Simulation summary

Formula & Space group & Theory & Volume [Å^3/atom] \\
\hline
Mo3Co3Al2 & R32 & EAM (force field) & 15 \\